{"formula": "zinc-blende cadmium telluride", "case": "V_Cd-V_Cd, charge -2, atom: Te with 1 Te at 2.81 Å and 2 Cd at 2.89 Å, 2.1 Å from the defect", "xc": "HSE06 ΔSCF on r2SCAN geometries", "remark": "such values missed their lab check, which had only other elements", "Te 3d core-level binding energy shift from the defect-free crystal [eV]": 0.08}